2H-MoS₂, defect pair of an O atom occupying a S lattice site and a W atom occupying a Mo lattice site (O_{S}–W_{Mo}), 2H polytype, at the measured lattice, charge 0, atom: Mo with 1 O at 2.08 Å and 5 S at 2.39 to 2.41 Å, 2.1 Å from the defect by r2SCAN ΔSCF (remark: such values missed their lab check, which had only other elements) → ΔEB(Mo 3d) relative to the perfect crystal 0.22 eV, Mo 3d BE shift due to initial-state effects, relative to the perfect lattice 0.23 eV, core-hole screening component of the molybdenum 3d XPS chemical shift vs. the defect-free crystal -0.01 eV